DFT results

When Va_O-C_O in monoclinic HfO2 (P2_1/c, no. 14) (first O site 4-coordinate by Hf, mean 2.20 Å, second O site 3-coordinate by Hf, mean 2.08 Å, spin-only moments 1 μB (charge +1) and 0 μB (charge 0)) is calculated with HISS (remark: one charge is never the lowest (negative U); this method missed its lab check), the transition level above valence band (+1/0) is 2.97 eV and the transition level below conduction band (+1/0) is 3.61 eV. When Ru_Zn in cubic ordered ZnSe0.25S0.75 (P-43m, no. 215) (alloy with an ordered atomic arrangement) is calculated with DD-RSH-CAM (remark: less sure for a partly filled d or f shell), the transition level above valence band (+2/+1) is 0.67 eV, the transition level below conduction band (+2/+1) is 3.04 eV, the transition level above valence band (+1/0) is 1.08 eV, the transition level below conduction band (+1/0) is 2.63 eV, the transition level above valence band (0/-1) is 2.60 eV and the transition level below conduction band (0/-1) is 1.10 eV.